{"formula": "Sc16Ge15VO56", "sg": "R-3m", "xc": "DFT-r2SCAN", "ρ [g/cm^3]": 5.15, "energy relative to competing phases [meV atom⁻¹]": 5, "cohesion energy [eV/atom]": 6.05}
{"formula": "ordered Ba0.875Sr0.125TiO3", "sg": "I4mm", "xc": "DFT-r2SCAN", "ρ [g/cm^3]": 5.87, "energy relative to competing phases [meV atom⁻¹]": 4, "cohesion energy [eV/atom]": 6.45}
{"formula": "BaCu2Sb2", "sg": "P4/nmm", "xc": "DFT-r2SCAN", "ρ [g/cm^3]": 7.14, "energy relative to competing phases [meV atom⁻¹]": -9, "cohesion energy [eV/atom]": 3.53, "D(EF) [per eV per atom]": 0.32}
{"formula": "YFe2GaC", "sg": "Cmcm", "xc": "DFT-r2SCAN", "ρ [g/cm^3]": 6.56, "energy relative to competing phases [meV atom⁻¹]": 54, "cohesion energy [eV/atom]": 5.08, "D(EF) [per eV per atom]": 0.42}